First-principles data

Ti-alloyed polar Pca2₁ Hf₀.₅Zr₀.₅O₂ with Ti on 12.5% of cation sites ((001) film at +2% biaxial strain, one quasi-random Hf14Zr14Ti4O64 cell, single domain, axis 1 the long one and 3 along the polarization as counted from fluorite) was studied in r2SCAN+rVV10 (remark: not checked against measurements), where its clamped-film piezoelectric coefficient d33,f along the film normal equals -10.87 pm/V.

Within r2SCAN+rVV10, wurtzite AlN with Zn on 16.7% of the cation sites and Zr on 16.7% of the cation sites ((0001) film at +3% biaxial strain, one quasi-random Al32Zn8Zr8N48 cell, single domain) (remark: this method missed its lab check) is found to have a clamped-film piezoelectric coefficient d33,f along the film normal of 14.26 pm/V.

Within DFT (r2SCAN), polar orthorhombic (Pca21) ZrO2 ((001) film at -1% biaxial strain, single domain, axis 1 the long one and 3 along the polarization as counted from fluorite) (remark: not checked against measurements) is found to have a clamped-film piezoelectric coefficient d33,f along the film normal of -2.87 pm/V.

Within DFT (r2SCAN), substoichiometric polar Pca2_1 ZrO₂ with uncompensated oxygen vacancies occupying 3.12% of the O sublattice ((001) film at -2% biaxial strain, Zr32O62 cell, single domain, axis 1 the long one and 3 along the polarization as counted from fluorite) (remark: not checked against measurements) is found to have a clamped-film piezoelectric coefficient d33,f along the film normal of -3.14 pm/V.

Within r2SCAN+rVV10, the polar Pca2₁ phase of ZrO₂ with 6.25 cat.% Y and compensating vacancies on 1.56% of O sites ((111) film at -1% biaxial strain, one quasi-random Zr30Y2O63 cell, single domain, axis 1 the long one and 3 along the polarization as counted from fluorite) (remark: not checked against measurements) is found to have a clamped-film piezoelectric coefficient d33,f along the film normal of -2.76 pm/V.

the polar Pca2₁ phase of Hf₀.₅Zr₀.₅O₂ with 6.25 cat.% Sc and compensating vacancies on 1.56% of O sites ((111) film at +1% biaxial strain, one quasi-random Hf15Zr15Sc2O63 cell, single domain, axis 1 the long one and 3 along the polarization as counted from fluorite) was studied in DFT-PBEsol (remark: not checked against measurements), where its clamped-film piezoelectric coefficient d33,f along the film normal equals -0.72 pm/V.

the polar Pca2₁ phase of Hf₀.₇₅Zr₀.₂₅O₂ with 12.5 cat.% La and compensating vacancies on 3.12% of O sites (stress-free, one quasi-random Hf21Zr7La4O62 cell, single domain, axis 1 the long one and 3 along the polarization as counted from fluorite) was studied in r2SCAN+rVV10 (remark: not checked against measurements; functionals disagree widely), where its d33,f with in-plane substrate clamping, along c equals 1.01 pm/V.

polar Pca2₁ orthorhombic Hf₀.₅Zr₀.₅O₂ ((101) film at 0% biaxial strain, one quasi-random Hf16Zr16O64 cell, single domain, axis 1 the long one and 3 along the polarization as counted from fluorite) was studied in DFT (r2SCAN) (remark: not checked against measurements), where its clamped-film piezoelectric coefficient d33,f along the film normal equals -4.11 pm/V.

Within DFT-PBEsol, wurtzite GaN alloyed with B at 8.33% of the cation sites ((0001) film at +3% biaxial strain, one quasi-random Ga44B4N48 cell, single domain) (remark: the same calculation in r2SCAN+rVV10 missed its lab check) is found to have a clamped-film piezoelectric coefficient d33,f along the film normal of 3.12 pm/V.

Within DFT-PBEsol, the polar Pca2₁ phase of Hf₀.₅Zr₀.₅O₂ with 6.25 cat.% Lu and compensating vacancies on 1.56% of O sites ((001) film at +2% biaxial strain, one quasi-random Hf15Zr15Lu2O63 cell, single domain, axis 1 the long one and 3 along the polarization as counted from fluorite) (remark: not checked against measurements) is found to have a clamped-film piezoelectric coefficient d33,f along the film normal of -5.52 pm/V.

Within DFT (LDA), the polar Pca2₁ phase of Hf₀.₅Zr₀.₅O₂ with 3.12 cat.% Ca and compensating vacancies on 1.56% of O sites ((001) film at 0% biaxial strain, one quasi-random Zr16Hf15CaO63 cell, single domain, axis 1 the long one and 3 along the polarization as counted from fluorite) (remark: not checked against measurements) is found to have a clamped-film piezoelectric coefficient d33,f along the film normal of -3.86 pm/V.

wurtzite AlN with oxygen substituted on 6.25% of anion sites and a compensating cation-vacancy concentration of 2.08% of cation sites ((0001) film at +2% biaxial strain, Al47N45O3 cell, single domain) was studied in r2SCAN+rVV10 (remark: this method missed its lab check), where its clamped-film piezoelectric coefficient d33,f along the film normal equals 6.14 pm/V.

the polar Pca2₁ phase of Hf₀.₅Zr₀.₅O₂ with 6.25 cat.% Al and compensating vacancies on 1.56% of O sites ((001) film at -1% biaxial strain, one quasi-random Hf15Zr15Al2O63 cell, single domain, axis 1 the long one and 3 along the polarization as counted from fluorite) was studied in r2SCAN+rVV10 (remark: not checked against measurements), where its clamped-film piezoelectric coefficient d33,f along the film normal equals -3.10 pm/V.

Within DFT (r2SCAN), polar orthorhombic (Pca21) Hf0.5Zr0.5O2 with Ca on 6.25% of the cation sites and compensating vacancies on 3.12% of the O sites ((001) film at +2% biaxial strain, one quasi-random Hf15Zr15Ca2O62 cell, single domain, axis 1 the long one and 3 along the polarization as counted from fluorite) (remark: not checked against measurements) is found to have a clamped-film piezoelectric coefficient d33,f along the film normal of -4.91 pm/V.

Within r2SCAN+rVV10, the polar Pca2₁ phase of ZrO₂ with 3.12 cat.% Sr and compensating vacancies on 1.56% of O sites ((001) film at -3% biaxial strain, one quasi-random Zr31SrO63 cell, single domain, axis 1 the long one and 3 along the polarization as counted from fluorite) (remark: not checked against measurements; functionals disagree widely) is found to have a clamped-film piezoelectric coefficient d33,f along the film normal of -1.92 pm/V.

polar orthorhombic (Pca21) HfO2 with Y on 6.25% of the cation sites and Ta on 6.25% of the cation sites ((001) film at +2% biaxial strain, one quasi-random Hf28Y2Ta2O64 cell, single domain, axis 1 the long one and 3 along the polarization as counted from fluorite) was studied in DFT (LDA) (remark: not checked against measurements), where its clamped-film piezoelectric coefficient d33,f along the film normal equals -5.87 pm/V.